RPBE gives the (111) surface plane of Fe6Sn23 in Fm-3m a ΔE_O (RPBE) of 0.62 eV. HSE06 with spin-orbit coupling where it matters, at 300 K predicts that cubic lanthanum aluminate in Pm-3m has an electron density-of-states effective mass (HSE06) of 0.73 m_0. r2SCAN+rVV10 predicts that the (111) surface plane of Pd2SbSr2 in C2/c has a workfunction of 2.45 eV. r2SCAN gives interstitial P (P_i) in Fe7InN2 in Fm-3m (remark: with the framework broken) an Eb of one added P atom of -2.07 eV. r2SCAN gives the (010) surface plane of Ge2K2O6Zn in C222_1 a surface energy per unit area of 0.80 J m⁻². In experiments on Zn2SiO4 (willemite, R-3), the band gap is 5.4 eV. HSE06 gives zinc silicate phase III a calculated smallest direct band-gap energy Eg,dir of 4.71 eV. r2SCAN+rVV10 predicts that SiC6P2H18Cl4 in P2_1/c has a net magnetization of 0.00 μB/atom. derived from r2SCAN, and from the RPA on the lowest face (on RPBE's orbitals, with r2SCAN's relaxation) predicts that aluminum antimonate in Cmmm has a Griffith fracture toughness (RPA) of 0.743 MPa √m. PBEsol gives the (012) surface plane of GePtY2 in P2_1/m a workfunction of 3.76 eV. HSE06 predicts that ordered Ga0.75Al0.25P in P-43m has a calculated smallest direct band-gap energy Eg,dir of 2.30 eV. r2SCAN predicts that YThZn17 in R3m has a calculated band gap Eg of 0.00 eV. HSE06 predicts that GeN4SnZn2 in Pc has a calculated band gap Eg of 2.19 eV. r2SCAN predicts that KNa2NiO2 in I4/mmm (remark: the magnetic order is undecided) has a net magnetization of 0.00 μB/atom. RPBE gives As4CdIn2Sn in I-42m (remark: relaxed again to a volume 9% larger than its try's) a RPBE-calculated adsorption energy E_ads for CO of -0.06 eV, a RPBE-calculated adsorption energy E_ads for COOH of -0.11 eV and an E_ads(CO) − E_ads(COOH) (RPBE) of 0.05 eV. r2SCAN+U gives Fe2O2(TeO3) in P21/c a calculated band gap Eg of 2.45 eV. r2SCAN gives the (010) surface plane of Ga2MoTi3 in Cmmm a workfunction of 4.34 eV. r2SCAN, harmonic predicts that BaN2Ti in P4/nmm has a lowest Γ-point optical phonon frequency (r2SCAN, negative if imaginary) of 81 1/cm, a highest zone-centre mode frequency from r²SCAN, neglecting LO–TO splitting of 798 1/cm, an ω_min at cell-doubling q-points (r2SCAN, negative if imaginary) of 45 1/cm, a r2SCAN imaginary soft-mode frequency (most negative value, 0 if none) of 0 1/cm, a maximum phonon frequency (r2SCAN) of 820 1/cm and an average phonon frequency (r2SCAN) of 326 1/cm. HSE06 gives BaHf4N6 in C2/m a calculated band gap Eg of 2.27 eV. r2SCAN predicts that C48Cr47Sn in P-62m has an E_f of 0.15 eV/atom. r2SCAN predicts that Ag3LiPd2 in Cmmm has an E_f of -0.17 eV/atom. r2SCAN predicts that the (111) surface of La3Rh7As4 in C2/m has a surface energy per unit area of 1.19 J m⁻². r2SCAN predicts that AgC16Nb8Ti7 in P-1 has a rigidity modulus of 178 GPa and a Young's modulus of 439 GPa. r2SCAN predicts that the (10-11) surface plane of B36InSc8Ti9 in R-3m has a surface energy per unit area of 3.06 J m⁻². r2SCAN gives LiZn12 in I4/mmm a crystal density of 6.75 g/cm³, an energy above the lowest-energy combination of other phases of 36 meV atom⁻¹, a cohesive energy of the solid of 1.51 eV/atom and a total DOS at the Fermi energy of 0.34 per eV per atom. r2SCAN gives interstitial O (O_i) in AlB2-type zirconium diboride (remark: with the framework broken) an Eb of one added O atom of -1.17 eV. r2SCAN gives the (130) surface plane of MgPdZn in Cmcm a workfunction of 4.11 eV. As measured, Co0.5Zn0.5Fe2O4 (alloy, Fd-3m) has a Young's modulus of 164 GPa (polycrystal, sintered, measured density 5.19 g/cm3). r2SCAN predicts that CoFe4O8Zn in F-43m has a rigidity modulus of 71 GPa and a Young's modulus of 187 GPa. r2SCAN+rVV10 gives LiOsSc2 in Fm-3m a crystal density of 6.97 g/cm³, an energy above the lowest-energy combination of other phases of 9 meV atom⁻¹, a cohesive energy of the solid of 4.96 eV/atom and a total DOS at the Fermi energy of 0.71 per eV per atom. Experiment gives KSCN (Pbcm) a density of 1.89 g/cm³ (293 to 298 K). r2SCAN gives orthorhombic potassium thiocyanate a crystal density of 1.93 g/cm³, an energy above the lowest-energy combination of other phases of 32 meV atom⁻¹ and a cohesive energy of the solid of 4.57 eV/atom. r2SCAN predicts that the (111) surface plane of AuLa2Zn3 in Fmmm (remark: on (111), N next to La, H to La and Zn) has a r²SCAN barrier height ΔE‡ for dissociating adsorbed NH3 of 0.88 eV, an activation barrier Ea for dissociative adsorption of NH3(g) calculated with the r2SCAN functional of 0.09 eV, a DFT-r2SCAN energy of side-by-side NH3 dissociation products of -1.20 eV and a r2SCAN transition-state energy for NH3 dissociation of 0.091 eV. r2SCAN+rVV10 gives ScSeTe in P-1 a weighted surface energy of the Wulff shape of 0.40 J m⁻², a percentage of total facet area from the dominant form in the equilibrium morphology of 35 %, a Wulff shape flatness of 1.509, a particle elongation (Gibbs–Wulff construction) of 1.41, a Wulff shape sphericity Ψ of 0.85 and an energy of formation for a particle 5 nanometres in size of -1.313 eV/atom. r2SCAN gives the (312) surface plane of ordered ZnSe0.8S0.2 in I-4 a surface energy per unit area of 0.45 J m⁻².